DFT results

## MnRh (Pm-3m, no. 221), (110) surface plane, 8.5 Å thick layer
DFT (PBEsol) results
density of states within about 0.2 eV of the Fermi level: 1.067 states/eV per atom
spin polarisation near the Fermi level: 39.32 %
largest spin moment on one atom: 3.710 μB

## yttrium diboride (YB₂), (11-20) film, thickness ~10 Å, Al replacing the outermost Y atoms
DFT (PBEsol) results
density of states within about 0.2 eV of the Fermi level: 0.346 states/eV per atom

## Ta₂GeTe (Imm2, no. 44)
DFT-LDA results
density of states within about 0.2 eV of the Fermi level: 0.247 states/eV per atom
mean Fermi velocity: 3.739 10⁵ m/s

## 1T-cobalt ditelluride, sheet, 4L
DFT-LDA results
density of states within about 0.2 eV of the Fermi level: 0.571 states/eV per atom

## hcp iron (P6₃/mmc, no. 194), (10-10) surface plane, 4.3 Å thick layer
DFT (PBE) results
remark: doubtful
density of states within about 0.2 eV of the Fermi level: 2.161 states/eV per atom

## Ti2NbN3 (I4/mmm), (001) surface, 12.8 Å film
LDA (VWN) results
density of states within about 0.2 eV of the Fermi level: 0.510 states/eV per atom

## WMo₂, (010) film, thickness ≈ 9 Å, indexed as {110} in the underlying cubic cell, Ru substituted for the outermost Mo
vdW-DF results
density of states within about 0.2 eV of the Fermi level: 1.283 states/eV per atom

## Mn₂SbBi (P-6m2, no. 187), (11-20) surface plane, 4.2 Å thick layer
DFT (PBE) results
density of states within about 0.2 eV of the Fermi level: 0.692 states/eV per atom
spin polarisation near the Fermi level: 2.51 %
largest spin moment on one atom: 3.438 μB

## Pd₂In₃ (P-3m1, no. 164)
DFT-LDA results
density of states within about 0.2 eV of the Fermi level: 0.328 states/eV per atom

## cerium monotelluride (CeTe), (110) film, thickness ~8 Å, La replacing the outermost Ce atoms
DFT-LDA results
density of states within about 0.2 eV of the Fermi level: 2.189 states/eV per atom
spin polarisation near the Fermi level: 56.56 %
largest spin moment on one atom: 0.970 μB

## Nb₄CrN₅ (I4/mmm, no. 139), (001) surface plane, 11.0 Å thick layer
r2SCAN meta-GGA results
remark: not the ground state
density of states within about 0.2 eV of the Fermi level: 0.404 states/eV per atom
spin polarisation near the Fermi level: 15.77 %
largest spin moment on one atom: 2.537 μB

## ordered TaGa₀.₅Al₀.₅ (Pmmm, no. 47)
DFT (PBE) results
density of states within about 0.2 eV of the Fermi level: 0.386 states/eV per atom
mean Fermi velocity: 5.721 10⁵ m/s

## PdTa₂S₃Se₃ (Cm, no. 8), sheet, 2L
DFT-LDA results
density of states within about 0.2 eV of the Fermi level: 0.151 states/eV per atom

## aluminum (Al), (10-10) film, slab thickness of about 7 Å
PW91 results
density of states within about 0.2 eV of the Fermi level: 0.444 states/eV per atom

## 1T-TiSe2 (P-3m1), sheet, 4 layers
optB86b-vdW results
density of states within about 0.2 eV of the Fermi level: 0.310 states/eV per atom

## HfNi₃ (P6₃/mmc, no. 194), (0001) surface plane, 10.7 Å thick layer
RPBE results
remark: doubtful
density of states within about 0.2 eV of the Fermi level: 0.480 states/eV per atom